[r²SCAN+rVV10] SrLa2SnN in P4/mmm, #123: color coordinate L* = 68, CIELAB a* (+ red, − green) = 2, b* value = -7, chroma (C*_ab) = 7
[r²SCAN] Sc2CoPtC in P4/mmm: color coordinate L* = 76, CIELAB a* (+ red, − green) = -1, b* value = 7, chroma (C*_ab) = 7
[r²SCAN] LaPdGa3 in Cmcm, #63: worst-axis ρ_0λ = 19.5 ×10⁻¹⁶ Ω m²
[r²SCAN+rVV10] CsKHI3 in Cmcm, #63: principal EFG component V_zz at the Cs site = 4.68 ×10²¹ V/m², electric field gradient asymmetry η at the cesium nucleus = 0.46, absolute value of the nuclear quadrupole coupling constant of cesium = 0.389 MHz, highest-frequency Cs NQR line = 0.081 MHz, principal EFG component V_zz at the K site = -2.39 ×10²¹ V/m², electric field gradient asymmetry η at the potassium nucleus = 0.20
[r²SCAN] Y5Ir2In in I4/mcm: volume per atom = 25.7 Å³ per atom
[r²SCAN] Ag4OF2 in C2/m: volume per atom = 14.3 Å³ per atom
[r²SCAN+rVV10] Ba3Sr3As2P4 in P-62m, #189: elastic shear modulus = 24.2 GPa, Young's modulus of elasticity = 61.4 GPa, Poisson's ratio = 0.27, D_calc = 4.18 g/cm^3, modulus of hydrostatic compression = 43.9 GPa, Ranganathan–Ostoja-Starzewski anisotropy index = 0.16
[r²SCAN with spin–orbit coupling] C14H6BiClN2O4 in P-1, #2: spin splitting of the valence band = 0.00 meV, valence-band spin-splitting constant = 0.00 eV Å, CB spin splitting = 0.00 meV, conduction-band spin-splitting constant α = 0.00 eV Å
[r²SCAN] Mg14ZnAl in Amm2, #38: free-carrier plasma frequency = 5.97 eV, root-mean-square Fermi velocity = 8.94 ×10⁵ m/s, figure of merit ρ_0λ = 13.1 ×10⁻¹⁶ Ω m², lowest Drude plasma frequency = 5.92 eV, ω_p,max = 6.04 eV, resistivity × MFP along the best axis = 12.9 ×10⁻¹⁶ Ω m²
[r²SCAN+U] Ba2FeScO5 in Cmc2_1, #36: energy separation to the next valence band of the same spin = 0.00 eV
[r²SCAN] Sc2Se in Cmcm: worst-axis ρ_0λ = 43.9 ×10⁻¹⁶ Ω m²
[r²SCAN] SrSnB2S6 in R-3, #148: electronic band gap at the r2SCAN level without SOC = 1.47 eV
[r²SCAN+rVV10] CdZnAsI in R3m, #160: ab-plane effective electron mass = 0.13 m_e, electron effective mass m_e* along the c direction = 0.17 m_e
[r²SCAN] TiCr3Ge2C2 in P3m1, #156: R(450 nm) = 50 %, R(550 nm) = 49 %, R(633 nm) = 52 %, R(650 nm) = 53 %
[HSE] CaLaBr4 in C2/c: computed VBM–CBM gap = 0.00 eV
[r²SCAN] Y4Ir3Pd in P4/mmm: free-carrier plasma frequency = 4.84 eV, root-mean-square Fermi velocity = 6.42 ×10⁵ m/s, figure of merit ρ_0λ = 15.2 ×10⁻¹⁶ Ω m², lowest Drude plasma frequency = 4.62 eV, ω_p,max = 5.26 eV, resistivity × MFP along the best axis = 12.4 ×10⁻¹⁶ Ω m²